1. Ca$_2$Co$_2$SiN [Immm], -1% (010) biaxial strain: DFT (PBEsol) density of states within about 0.2 eV of the Fermi energy 0.512 states/eV per atom, E$_{strain}$ 1.911 meV atom⁻¹, half-trace of the in-plane stress tensor (compression negative) -1.880 GPa
2. TiRu$_3$ [I4/mmm], same cell size and shape as TiAl$_3$: DFT-LDA density of states within about 0.2 eV of the Fermi energy 1.331 states/eV per atom, ⟨v$_F$⟩ 3.020 10⁵ m/s